Computed values

ordered Ge₀.₅Si₀.₅O₂ [C2]
functional: HSE06@PBE
theoretical band gap: 5.78 eV